Q: What does r2SCAN give for tetragonal La$_2$Pt$_6$GaB (I4mm)?
A: The lanthanum 5d density of states at the Fermi energy per eV per lanthanum atom is 0.21, the lanthanum 4f density of states at the Fermi energy per eV per lanthanum atom is 0.025, the platinum 5d density of states at the Fermi energy per eV per platinum atom is 0.061, the gallium 4s density of states at the Fermi energy per eV per gallium atom is 0.019, the gallium 4p density of states at the Fermi energy per eV per gallium atom is 0.093 and the boron 2p density of states at the Fermi energy per eV per boron atom is 0.13.

Q: What does r2SCAN+rVV10 give for orthorhombic SrHfTe$_3$ (Pnma)?
A: The strontium 4d density of states at the Fermi energy per eV per strontium atom is 0.010, the hafnium 5d density of states at the Fermi energy per eV per hafnium atom is 0.048, the tellurium 5s density of states at the Fermi energy per eV per tellurium atom is 0.00 and the tellurium 5p density of states at the Fermi energy per eV per tellurium atom is 0.021.

Q: What does r2SCAN give for orthorhombic Y$_2$RhPdGa$_4$ (Amm2)?
A: The yttrium 4d density of states at the Fermi energy per eV per yttrium atom is 0.74, the rhodium 4d density of states at the Fermi energy per eV per rhodium atom is 0.52, the palladium 4d density of states at the Fermi energy per eV per palladium atom is 0.19, the gallium 4s density of states at the Fermi energy per eV per gallium atom is 0.040 and the gallium 4p density of states at the Fermi energy per eV per gallium atom is 0.38.

Task: estimate the r2SCAN result for cubic SrCaMgAg (F$\bar{4}$3m).
Answer: strontium 4d density of states at the Fermi energy per eV per strontium atom 1.23, calcium 3d density of states at the Fermi energy per eV per calcium atom 0.82 and silver 4d density of states at the Fermi energy per eV per silver atom 0.038